MoP2 [Cmc2_1, no. 36] by r²SCAN => net magnetization 0.00 Bohr magnetons per atom
Fr2ZrAs2 [Ibam] by r2SCAN+rVV10 => E_form -0.84 eV per atom
SnPdLi2 [F-43m, no. 216] by GGA-PBE => net magnetization 0.00 Bohr magnetons per atom
Fe2YAsN [Cmcm, no. 63], double counting: fixed, kelvin: 600 by PBEsol+DMFT at 600 K with a fixed double counting => proportion of states on the magnetic ions at the poorer edge of the DMFT band gap, defined as 0 if the gap is absent or set by a broad band 0.0 %
OsMnP [P-6, no. 174] by r²SCAN => net magnetization 0.00 Bohr magnetons per atom
Sn19Al4Ba4 [I-43m, no. 217] by r2SCAN+rVV10 => net magnetization 0.00 Bohr magnetons per atom
GaCuI2Br2 [P-4, no. 81] by r²SCAN => electronic dielectric permittivity ε_el (r2SCAN meta-GGA) 4.38
ThPbF6 [P-6m2, no. 187] by r2SCAN+rVV10 => mean atomic volume 14.0 A^3/atom
TiTa4N5 [P63/mmc] by r²SCAN (remark: the magnetic order is undecided) => maximum local moment m_max 0.51 μ_B, magnetisation μ_0M 0.10 T, magnitude of the spin polarisation P at the Fermi energy 61 %, FM stabilisation energy against the most favourable competing order 0.0 meV per magnetic atom
MnNiRh3Ga3 [R-3m] by GGA-PBE => mean atomic volume 13.6 A^3/atom
AcBe2F7 [R-3] by r2SCAN+rVV10 => net magnetization 0.00 Bohr magnetons per atom
Sn2Hf3K4S10 [P-1, no. 2] by r2SCAN+rVV10 => E_form -1.49 eV per atom